formula	symmetry	system	method	remark	result	measured
Mg$_{8}$Rh$_{2}$Au (001)	C2/m, no. 12	slab thickness = 18.5 Å	r2SCAN+SOC	doubtful: it includes the strain energy of another functional's geometry	surface formation energy 1.46 J/m2	-
MnSe	R$\bar{3}$m, no. 166	As$_{Se}$ (site 1 of 2), site fraction 1/12	DFT (PBEsol)	not the ground state	density of electronic states g(E) within roughly 0.4 eV on either side of the Fermi level 0.738 states/eV per atom; spin polarization near E$_{F}$ -17.15 %; net spin magnetisation per cell 47.34 μ_B; maximum site-projected spin moment 3.789 μ_B	-
Rh3In3Ga	R-3m	Ag substituting for In, 16.7% Ag	LDA (VWN)	-	density of electronic states g(E) within roughly 0.4 eV on either side of the Fermi level 0.474 states/eV per atom	-
Sr$_{2}$Pd (101)	I4/mcm, no. 140	slab thickness = 12.7 Å	DFT (LDA)	-	density of electronic states g(E) within roughly 0.2 eV on either side of the Fermi level 0.573 states/eV per atom	-
Na$_{2}$Li$_{2}$NpO$_{5}$ (010)	Cm, no. 8	slab thickness = 6.7 Å	hybrid DFT (HSE06)	-	electron affinity 1.76 eV	-
In$_{3}$BiSb$_{2}$S$_{6}$	Cm, no. 8	-	r2SCAN+rVV10	doubtful	average electron effective mass 0.34 m0	-
Sn$_{2}$SiGe$_{3}$	P1, no. 1	V$_{Ge}$[0] (site 2 of 6), 24-atom supercell, referenced to the pure elements	PBEsol+SOC	doubtful: it includes the strain energy of another functional's geometry	formation enthalpy 1.89 eV	-
PbSn$_{2}$Te$_{3}$ (010)	Immm, no. 71	slab thickness = 12.7 Å	hybrid DFT (HSE06)	-	mean nearest-neighbour (NN) spacing 2.978 Å; separation of the film's two opposite outermost atomic planes 9.728 Å; min. internuclear distance 2.942 Å	-
Y$_{2}$CuO$_{4}$ (110)	Cmce, no. 64	slab thickness = 9.8 Å	PBEsol+DMFT	-	largest lasting magnetic moment of any d shell in the paramagnetic regime 0.107 μ_B; maximum equal-time d-shell moment 0.888 μ_B	-
WPt5Zn4	P4/mmm	-	DFT (r2SCAN)	-	mean atomic volume 14.4 Å³/atom	-
Zn$_{3}$GaAl$_{12}$	P4/mmm, no. 123	V$_{Al}$[0] (site 3 of 5), 32-atom simulation cell	DFT (PBEsol)	-	density of electronic states g(E) within roughly 0.4 eV on either side of the Fermi level 0.392 states/eV per atom	-
Cs$_{2}$Rh$_{2}$Se$_{3}$S	Cm, no. 8	-	DFT (PBEsol)	-	formation energy from the elements -0.73 eV/atom	-
Pd$_{5}$Zn$_{4}$Al (110)	P4/mmm, no. 123	slab thickness = 4.4 Å	HSE12s	-	work function Φ 4.47 eV	-
V2Ir3Zn	P4/mmm	neutral Zn-on-V antisite, 24-atom cell, from the pure elements	DFT (r2SCAN)	-	formation enthalpy 0.60 eV	-
beta-ZnP2	P21/c	B substituting for P (site 4 of 4), 1 in 16	DFT (LDA)	doubtful: it includes the strain energy of another functional's geometry	ΔE$_{sub}$ 2.31 eV	-
TiSi3O8	P3m1	-	DFT (LDA)	doubtful: it includes the strain energy of another functional's geometry	formation energy from the elements -3.14 eV/atom	-
Fe$_{3}$Co$_{5}$	P4mm, no. 99	Ga$_{Co}$ (site 1 of 5), site fraction 1/20	DFT (PBEsol)	-	ΔE$_{sub}$ -0.53 eV	-
Pt$_{2}$Ge	I4/mmm, no. 139	V$_{Pt}$[0], 24-atom simulation cell	DFT (r2SCAN)	-	average outward relaxation of the first-neighbor shell around the defect -0.038 Å; maximum host-atom displacement 0.091 Å	-
YSi$_{3}$	I4/mmm, no. 139	Ta$_{Y}$ (site 1 of 2), site fraction 1/8	hybrid DFT (HSE06)	-	density of electronic states g(E) within roughly 0.4 eV on either side of the Fermi level 0.320 states/eV per atom	-
Y6Zn5Al	Cmmm	neutral Al-on-Y antisite (next to 1 Al and 7 Zn), 36-atom cell, from the pure elements	r2SCAN+SOC	doubtful: it includes the strain energy of another functional's geometry	formation enthalpy 0.81 eV	-
CaIn$_{2}$SnO$_{6}$	R3, no. 146	V$_{In}$[0] (site 1 of 2), 30-atom simulation cell	DFT (r2SCAN)	-	net spin magnetisation per cell 2.999 μ_B	-
InGaAsSb (010)	Cm, no. 8	slab thickness = 4.3 Å	DFT (LDA)	doubtful: it includes the strain energy of another functional's geometry	surface formation energy 0.49 J/m2	-
chalcopyrite AgInS$_{2}$	-	Cd$_{In}$, site fraction 1/8	DFT (PBEsol)	-	ΔE$_{sub}$ 0.86 eV	-
Mn2CoSn	F-43m	(110) surface, 8.4 Å film	DFT (PBEsol)	-	work function Φ 4.44 eV	-
RbNbAsO$_{5}$Cl	P4/nmm, no. 129	Ta$_{Nb}$, site fraction 1/4	HISS	-	theoretical largest gap near E$_{F}$ 5.766 eV; theoretical HOMO-LUMO gap 5.766 eV	-
CsAuSe$_{3}$ (001)	C2/c, no. 15	slab thickness = 3.5 Å	hybrid DFT (HSE06)	-	surface formation energy 0.08 J/m2	-
ZnTe (010)	Pmmn, no. 59	slab thickness = 13.2 Å	DFT (r2SCAN)	-	electron affinity 3.31 eV	ZnTe (F-43m): electron affinity 3.5 eV (approximate value)
HfIrAl$_{2}$	Cmcm, no. 63	-	DFT (r2SCAN)	-	density of electronic states g(E) within roughly 0.2 eV on either side of the Fermi level 0.404 states/eV per atom	-
Hf$_{2}$TiTe$_{6}$	P$\bar{3}$m1, no. 164	V$_{Te}$[0] (site 1 of 3), 36-atom simulation cell	DFT (LDA)	-	density of electronic states g(E) within roughly 0.4 eV on either side of the Fermi level 0.472 states/eV per atom	-
Sr3PdGa3	P-1	neutral Pd vacancy, 28-atom cell	DFT (PBEsol)	-	density of electronic states g(E) within roughly 0.4 eV on either side of the Fermi level 0.720 states/eV per atom	-
TaNb2MoC2	P3m1	Zr substituting for Ta, 1 in 4	DFT (r2SCAN)	-	density of electronic states g(E) within roughly 0.4 eV on either side of the Fermi level 0.374 states/eV per atom	-
Ca$_{2}$MnO$_{3}$	Immm, no. 71	-	DFT (LDA)	-	maximum site-projected spin moment 4.377 μ_B	-